First-principles data

formula & symmetry & method & S K-edge linear dichroism [Mb] & redshift of the first sulfur K-edge peak from the conduction band onset by the Bethe-Salpeter equation [eV] \\
\hline
trigonal BF7S & P3 & BSE on r²SCAN & 2.11 & 7.7 \\